First-principles data

CoRu$_{3}$Sb$_{9}$Te$_{3}$ (R$\bar{3}$) by Boltzmann equation in r²SCAN -> proportion of κ$_{L}$ due to wave-like phonon tunnelling at room temperature (Boltzmann equation, r2SCAN) 1.75 %, ratio of maximum to minimum directional lattice thermal conductivity at room temperature from the Boltzmann transport equation with the r2SCAN functional 1.07, lattice thermal conductivity along the least conductive direction at room temperature (BTE, r2SCAN) 9.80 W/(m K), average phonon broadening relative to mode frequency at room temperature from the BTE with the r2SCAN functional 0.32 %, r2SCAN BTE lattice thermal conductivity at room temperature, averaged over x, y and z 10.04 W/(m K), direction-averaged κ$_{L}$ (r2SCAN, 300 K, 50 nm grains) 2.9 W/(m K)
Y$_{3}$AgCuAuTe$_{6}$ (Cm) by Boltzmann equation in r²SCAN -> proportion of κ$_{L}$ due to wave-like phonon tunnelling at room temperature (Boltzmann equation, r2SCAN) 19.23 %, ratio of maximum to minimum directional lattice thermal conductivity at room temperature from the Boltzmann transport equation with the r2SCAN functional 1.73, lattice thermal conductivity along the least conductive direction at room temperature (BTE, r2SCAN) 0.59 W/(m K), average phonon broadening relative to mode frequency at room temperature from the BTE with the r2SCAN functional 5.19 %, r2SCAN BTE lattice thermal conductivity at room temperature, averaged over x, y and z 0.84 W/(m K)
SrPa2O6 (P-3m1) by Boltzmann equation in r²SCAN -> proportion of κ$_{L}$ due to wave-like phonon tunnelling at room temperature (Boltzmann equation, r2SCAN) 6.45 %, ratio of maximum to minimum directional lattice thermal conductivity at room temperature from the Boltzmann transport equation with the r2SCAN functional 1.56, lattice thermal conductivity along the least conductive direction at room temperature (BTE, r2SCAN) 5.28 W/(m K), average phonon broadening relative to mode frequency at room temperature from the BTE with the r2SCAN functional 2.25 %, lattice thermal conductivity (κ$_{xx}$ + κ$_{yy}$ + κ$_{zz}$)/3 at room temperature in r2SCAN 7.2 W/(m K)
rock-salt ZnO (Fm$\bar{3}$m) by Boltzmann equation in r²SCAN -> proportion of κ$_{L}$ due to wave-like phonon tunnelling at room temperature (Boltzmann equation, r2SCAN) 4.02 %, ratio of maximum to minimum directional lattice thermal conductivity at room temperature from the Boltzmann transport equation with the r2SCAN functional 1.00, lattice thermal conductivity along the least conductive direction at room temperature (BTE, r2SCAN) 10.15 W/(m K), average phonon broadening relative to mode frequency at room temperature from the BTE with the r2SCAN functional 6.25 %, r2SCAN BTE lattice thermal conductivity at room temperature, averaged over x, y and z 10.15 W/(m K); vs experiment: ZnO (wurtzite, P63mc): thermal conductivity 0.54 W/(cm K) (300 K)
Sc$_{4}$C$_{3}$ (I$\bar{4}$3d) by Boltzmann equation in r²SCAN -> proportion of κ$_{L}$ due to wave-like phonon tunnelling at room temperature (Boltzmann equation, r2SCAN) 7.31 %, ratio of maximum to minimum directional lattice thermal conductivity at room temperature from the Boltzmann transport equation with the r2SCAN functional 1.00, lattice thermal conductivity along the least conductive direction at room temperature (BTE, r2SCAN) 10.56 W/(m K), average phonon broadening relative to mode frequency at room temperature from the BTE with the r2SCAN functional 1.03 %, r2SCAN BTE lattice thermal conductivity at room temperature, averaged over x, y and z 10.56 W/(m K)
MgHfO$_{3}$ (R3c) by Boltzmann equation in r²SCAN -> proportion of κ$_{L}$ due to wave-like phonon tunnelling at room temperature (Boltzmann equation, r2SCAN) 2.29 %, ratio of maximum to minimum directional lattice thermal conductivity at room temperature from the Boltzmann transport equation with the r2SCAN functional 1.19, lattice thermal conductivity along the least conductive direction at room temperature (BTE, r2SCAN) 11.36 W/(m K), average phonon broadening relative to mode frequency at room temperature from the BTE with the r2SCAN functional 1.33 %, r2SCAN BTE lattice thermal conductivity at room temperature, averaged over x, y and z 12.08 W/(m K)
HfO$_{2}$ (Pca2$_{1}$) by Boltzmann equation in r²SCAN -> proportion of κ$_{L}$ due to wave-like phonon tunnelling at room temperature (Boltzmann equation, r2SCAN) 3.39 %, ratio of the largest to the smallest principal lattice thermal conductivity at room temperature calculated with r2SCAN 1.2, lattice thermal conductivity along the least conductive direction at room temperature (r2SCAN) 10.26 W/(m K), mean fractional phonon linewidth ⟨Γ/ω⟩ at room temperature from r²SCAN 1.7 %, r2SCAN BTE lattice thermal conductivity at room temperature, averaged over x, y and z 11.02 W/(m K); vs experiment: HfO2 (phase not stated): thermal conductivity 1.67 W/(m K) (311 K)
rhombohedral YOF (R$\bar{3}$m) by Boltzmann equation in r²SCAN -> proportion of κ$_{L}$ due to wave-like phonon tunnelling at room temperature (Boltzmann equation, r2SCAN) 4.98 %, ratio of maximum to minimum directional lattice thermal conductivity at room temperature from the Boltzmann transport equation with the r2SCAN functional 1.44, lattice thermal conductivity along the least conductive direction at room temperature (BTE, r2SCAN) 5.85 W/(m K), mean fractional phonon linewidth ⟨Γ/ω⟩ at room temperature from r²SCAN 2.6 %, lattice thermal conductivity (κ$_{xx}$ + κ$_{yy}$ + κ$_{zz}$)/3 at room temperature in r2SCAN 7.58 W/(m K)
Na$_{6}$LaSb$_{3}$ (R$\bar{3}$m) by Boltzmann equation in r²SCAN -> proportion of κ$_{L}$ due to wave-like phonon tunnelling at room temperature (Boltzmann equation, r2SCAN) 50.00 %, ratio of maximum to minimum directional lattice thermal conductivity at room temperature from the Boltzmann transport equation with the r2SCAN functional 1.30, lattice thermal conductivity along the least conductive direction at room temperature (BTE, r2SCAN) 0.62 W/(m K), average phonon broadening relative to mode frequency at room temperature from the BTE with the r2SCAN functional 7.50 %, r2SCAN BTE lattice thermal conductivity at room temperature, averaged over x, y and z 0.75 W/(m K)
YbVO$_{4}$ (I4$_{1}$/amd) by Boltzmann equation in r²SCAN -> proportion of κ$_{L}$ due to wave-like phonon tunnelling at room temperature (Boltzmann equation, r2SCAN) 7.00 %, average phonon broadening relative to mode frequency at room temperature from the BTE with the r2SCAN functional 3.00 %
LaY$_{3}$Rh$_{3}$PtSbTe$_{3}$ (P6$_{3}$mc) by Boltzmann equation in r²SCAN+rVV10 -> proportion of κ$_{L}$ due to wave-like phonon tunnelling at room temperature (Boltzmann equation, r2SCAN) 6.46 %, average phonon broadening relative to mode frequency at room temperature from the BTE with the r2SCAN functional 1.22 %
hexagonal YGaO$_{3}$ (P6$_{3}$cm) by Boltzmann equation in r²SCAN -> proportion of κ$_{L}$ due to wave-like phonon tunnelling at room temperature (Boltzmann equation, r2SCAN) 6.83 %, ratio of maximum to minimum directional lattice thermal conductivity at room temperature from the Boltzmann transport equation with the r2SCAN functional 1.54, lattice thermal conductivity along the least conductive direction at room temperature (BTE, r2SCAN) 9.55 W/(m K), average phonon broadening relative to mode frequency at room temperature from the BTE with the r2SCAN functional 2.78 %, lattice thermal conductivity (κ$_{xx}$ + κ$_{yy}$ + κ$_{zz}$)/3 at room temperature in r2SCAN 11.27 W/(m K)
orthorhombic MoTe$_{2}$ by Boltzmann equation in r²SCAN+rVV10 -> proportion of κ$_{L}$ due to wave-like phonon tunnelling at room temperature (Boltzmann equation, r2SCAN) 0.74 %, average phonon broadening relative to mode frequency at room temperature from the BTE with the r2SCAN functional 0.97 %
chalcopyrite ZnSiP2 (I-42d) by Boltzmann equation in r²SCAN -> proportion of κ$_{L}$ due to wave-like phonon tunnelling at room temperature (Boltzmann equation, r2SCAN) 1.00 %, ratio of maximum to minimum directional lattice thermal conductivity at room temperature from the Boltzmann transport equation with the r2SCAN functional 1.01, lattice thermal conductivity along the least conductive direction at room temperature (BTE, r2SCAN) 27.56 W/(m K), average phonon broadening relative to mode frequency at room temperature from the BTE with the r2SCAN functional 0.60 %, r2SCAN BTE lattice thermal conductivity at room temperature, averaged over x, y and z 27.67 W/(m K), direction-averaged κ$_{L}$ (r2SCAN, 300 K, 20 nm grains) 3.5 W/(m K)
SrSc2Se4 (P2/m) by Boltzmann equation in r²SCAN+rVV10 -> proportion of κ$_{L}$ due to wave-like phonon tunnelling at room temperature (Boltzmann equation, r2SCAN) 3.07 %, ratio of maximum to minimum directional lattice thermal conductivity at room temperature from the Boltzmann transport equation with the r2SCAN functional 2.04, lattice thermal conductivity along the least conductive direction at room temperature (BTE, r2SCAN) 2.76 W/(m K), mean relative phonon linewidth at room temperature (dispersion-corrected r2SCAN) 1.5 %, average κ$_{lat}$ (r2SCAN+vdW, 300 K) 4.3 W/(m K)
MgGa$_{2}$GeN$_{4}$ (Pc) by Boltzmann equation in r²SCAN -> proportion of κ$_{L}$ due to wave-like phonon tunnelling at room temperature (Boltzmann equation, r2SCAN) 0.18 %, ratio of maximum to minimum directional lattice thermal conductivity at room temperature from the Boltzmann transport equation with the r2SCAN functional 1.24, lattice thermal conductivity along the least conductive direction at room temperature (r2SCAN) 78.9 W/(m K), average phonon broadening relative to mode frequency at room temperature from the BTE with the r2SCAN functional 0.41 %, r2SCAN BTE lattice thermal conductivity at room temperature, averaged over x, y and z 87.73 W/(m K)
Ba2SrO3 (Immm) by Boltzmann equation in r²SCAN -> proportion of κ$_{L}$ due to wave-like phonon tunnelling at room temperature (Boltzmann equation, r2SCAN) 11.21 %, ratio of maximum to minimum directional lattice thermal conductivity at room temperature from the Boltzmann transport equation with the r2SCAN functional 1.21, lattice thermal conductivity along the least conductive direction at room temperature (r2SCAN) 2.50 W/(m K), average phonon broadening relative to mode frequency at room temperature from the BTE with the r2SCAN functional 7.70 %, r2SCAN BTE lattice thermal conductivity at room temperature, averaged over x, y and z 2.71 W/(m K)
SnP$_{2}$S$_{6}$ (R3) by Boltzmann equation in r²SCAN+rVV10 -> proportion of κ$_{L}$ due to wave-like phonon tunnelling at room temperature (Boltzmann equation, r2SCAN) 1.18 %, ratio of maximum to minimum directional lattice thermal conductivity at room temperature from the Boltzmann transport equation with the r2SCAN functional 5.02, lattice thermal conductivity along the least conductive direction at room temperature (BTE, r2SCAN) 1.51 W/(m K), average phonon broadening relative to mode frequency at room temperature from the BTE with the r2SCAN functional 1.17 %, average κ$_{lat}$ (r2SCAN+vdW, 300 K) 5.6 W/(m K)
TeSe$_{2}$ (C2) by Boltzmann equation in r²SCAN+rVV10 -> proportion of κ$_{L}$ due to wave-like phonon tunnelling at room temperature (Boltzmann equation, r2SCAN) 1.90 %, ratio of maximum to minimum directional lattice thermal conductivity at room temperature from the Boltzmann transport equation with the r2SCAN functional 3.32, lattice thermal conductivity along the least conductive direction at room temperature (BTE, r2SCAN) 1.10 W/(m K), average phonon broadening relative to mode frequency at room temperature from the BTE with the r2SCAN functional 2.09 %, r2SCAN BTE lattice thermal conductivity at room temperature, averaged over x, y and z 2.11 W/(m K), r²SCAN+rVV10 κ$_{l}$,avg at room temperature and grain size d = 50 nm 1.4 W/(m K)
Zn5Ga12O2N14 (Pm) by Boltzmann equation in r²SCAN -> proportion of κ$_{L}$ due to wave-like phonon tunnelling at room temperature (Boltzmann equation, r2SCAN) 0.71 %, ratio of the largest to the smallest principal lattice thermal conductivity at room temperature calculated with r2SCAN 3.9, lattice thermal conductivity along the least conductive direction at room temperature (r2SCAN) 13.68 W/(m K), mean fractional phonon linewidth ⟨Γ/ω⟩ at room temperature from r²SCAN 0.4 %, r2SCAN BTE lattice thermal conductivity at room temperature, averaged over x, y and z 37.81 W/(m K)
LaAgO$_{2}$ (R$\bar{3}$m) by Boltzmann equation in r²SCAN -> proportion of κ$_{L}$ due to wave-like phonon tunnelling at room temperature (Boltzmann equation, r2SCAN) 1.36 %, ratio of the largest to the smallest principal lattice thermal conductivity at room temperature calculated with r2SCAN 1.2, lattice thermal conductivity along the least conductive direction at room temperature (r2SCAN) 7.79 W/(m K), mean fractional phonon linewidth ⟨Γ/ω⟩ at room temperature from r²SCAN 2.7 %, r2SCAN BTE lattice thermal conductivity at room temperature, averaged over x, y and z 8.31 W/(m K)
MgBe$_{2}$Se$_{3}$ (Cc) by Boltzmann equation in r²SCAN -> proportion of κ$_{L}$ due to wave-like phonon tunnelling at room temperature (Boltzmann equation, r2SCAN) 0.98 %, ratio of maximum to minimum directional lattice thermal conductivity at room temperature from the Boltzmann transport equation with the r2SCAN functional 1.06, lattice thermal conductivity along the least conductive direction at room temperature (BTE, r2SCAN) 18.99 W/(m K), average phonon broadening relative to mode frequency at room temperature from the BTE with the r2SCAN functional 0.60 %, lattice thermal conductivity (κ$_{xx}$ + κ$_{yy}$ + κ$_{zz}$)/3 at room temperature in r2SCAN 19.4 W/(m K)
BaSrHgGe (P4/nmm) by Boltzmann equation in r²SCAN -> proportion of κ$_{L}$ due to wave-like phonon tunnelling at room temperature (Boltzmann equation, r2SCAN) 15.71 %, ratio of maximum to minimum directional lattice thermal conductivity at room temperature from the Boltzmann transport equation with the r2SCAN functional 1.23, lattice thermal conductivity along the least conductive direction at room temperature (BTE, r2SCAN) 0.55 W/(m K), average phonon broadening relative to mode frequency at room temperature from the BTE with the r2SCAN functional 4.95 %, lattice thermal conductivity (κ$_{xx}$ + κ$_{yy}$ + κ$_{zz}$)/3 at room temperature in r2SCAN 0.64 W/(m K)
CaTiTa$_{3}$V$_{2}$Co$_{2}$Ru$_{4}$Sb$_{7}$ (R3m) by Boltzmann equation in r²SCAN -> proportion of κ$_{L}$ due to wave-like phonon tunnelling at room temperature (Boltzmann equation, r2SCAN) 2.63 %, ratio of the largest to the smallest principal lattice thermal conductivity at room temperature calculated with r2SCAN 3.4, lattice thermal conductivity along the least conductive direction at room temperature (r2SCAN) 2.60 W/(m K), mean fractional phonon linewidth ⟨Γ/ω⟩ at room temperature from r²SCAN 0.6 %, r2SCAN BTE lattice thermal conductivity at room temperature, averaged over x, y and z 6.78 W/(m K)
Cu$_{2}$BeGeS$_{4}$ (I$\bar{4}$2m) by Boltzmann equation in r²SCAN -> proportion of κ$_{L}$ due to wave-like phonon tunnelling at room temperature (Boltzmann equation, r2SCAN) 1.61 %, ratio of maximum to minimum directional lattice thermal conductivity at room temperature from the Boltzmann transport equation with the r2SCAN functional 1.10, lattice thermal conductivity along the least conductive direction at room temperature (BTE, r2SCAN) 8.62 W/(m K), average phonon broadening relative to mode frequency at room temperature from the BTE with the r2SCAN functional 2.06 %, r2SCAN BTE lattice thermal conductivity at room temperature, averaged over x, y and z 9.20 W/(m K)
MgAl2SiAs4 (Cmcm) by Boltzmann equation in r²SCAN -> proportion of κ$_{L}$ due to wave-like phonon tunnelling at room temperature (Boltzmann equation, r2SCAN) 1.30 %, ratio of maximum to minimum directional lattice thermal conductivity at room temperature from the Boltzmann transport equation with the r2SCAN functional 1.60, lattice thermal conductivity along the least conductive direction at room temperature (BTE, r2SCAN) 9.72 W/(m K), average phonon broadening relative to mode frequency at room temperature from the BTE with the r2SCAN functional 0.82 %, lattice thermal conductivity (κ$_{xx}$ + κ$_{yy}$ + κ$_{zz}$)/3 at room temperature in r2SCAN 12.0 W/(m K)
NiAs-type BaO (P63/mmc) by Boltzmann equation in r²SCAN -> proportion of κ$_{L}$ due to wave-like phonon tunnelling at room temperature (Boltzmann equation, r2SCAN) 4.22 %, ratio of maximum to minimum directional lattice thermal conductivity at room temperature from the Boltzmann transport equation with the r2SCAN functional 1.18, lattice thermal conductivity along the least conductive direction at room temperature (BTE, r2SCAN) 4.23 W/(m K), mean fractional phonon linewidth ⟨Γ/ω⟩ at room temperature from r²SCAN 4.2 %, r2SCAN BTE lattice thermal conductivity at room temperature, averaged over x, y and z 4.48 W/(m K); vs experiment: BaO (Fm-3m): thermal conductivity 3 W/(m K) (ceramic, 298 K)
CuCdAuSiTe$_{4}$ (Pc) by Boltzmann equation in r²SCAN+rVV10 -> proportion of κ$_{L}$ due to wave-like phonon tunnelling at room temperature (Boltzmann equation, r2SCAN) 25.34 %, ratio of maximum to minimum directional lattice thermal conductivity at room temperature from the Boltzmann transport equation with the r2SCAN functional 1.33, lattice thermal conductivity along the least conductive direction at room temperature (BTE, r2SCAN) 0.42 W/(m K), average phonon broadening relative to mode frequency at room temperature from the BTE with the r2SCAN functional 6.24 %, r2SCAN BTE lattice thermal conductivity at room temperature, averaged over x, y and z 0.47 W/(m K)
Bi6IrO12 (R-3) by Boltzmann equation in r²SCAN -> proportion of κ$_{L}$ due to wave-like phonon tunnelling at room temperature (Boltzmann equation, r2SCAN) 21.65 %, mean fractional phonon linewidth ⟨Γ/ω⟩ at room temperature from r²SCAN 4.1 %
TlCuHfS$_{3}$ (Pnma) by Boltzmann equation in r²SCAN -> proportion of κ$_{L}$ due to wave-like phonon tunnelling at room temperature (Boltzmann equation, r2SCAN) 18.00 %, average phonon broadening relative to mode frequency at room temperature from the BTE with the r2SCAN functional 5.40 %, r2SCAN BTE lattice thermal conductivity at room temperature, averaged over x, y and z 0.93 W/(m K)
WMoTe$_{2}$S$_{2}$ (Pmn2$_{1}$) by Boltzmann equation in r²SCAN+rVV10 -> proportion of κ$_{L}$ due to wave-like phonon tunnelling at room temperature (Boltzmann equation, r2SCAN) 0.00 %, mean relative phonon linewidth at room temperature (dispersion-corrected r2SCAN) 0.6 %
Be$_{2}$Sn$_{2}$AsP$_{3}$ (C2) by Boltzmann equation in r²SCAN -> proportion of κ$_{L}$ due to wave-like phonon tunnelling at room temperature (Boltzmann equation, r2SCAN) 0.15 %, ratio of maximum to minimum directional lattice thermal conductivity at room temperature from the Boltzmann transport equation with the r2SCAN functional 1.11, lattice thermal conductivity along the least conductive direction at room temperature (BTE, r2SCAN) 26.57 W/(m K), average phonon broadening relative to mode frequency at room temperature from the BTE with the r2SCAN functional 0.35 %, r2SCAN BTE lattice thermal conductivity at room temperature, averaged over x, y and z 27.73 W/(m K)